RPBE on rescaled r2SCAN geometries run on ditantalum nitride (Ta₂N) (space group P3̄m1, trigonal), freestanding 0.65-nm-diameter nanowire oriented along the [0001] direction, one 12-atom Ta₈N₄ unit per period, alternative magnetic configuration with atomic moments totaling 0.72 μB, the largest 0.18 μB finished: energy per 12-atom cell relative to the spin state with moments of up to 0.12 μB summing to 0.24 μB = 0.031 eV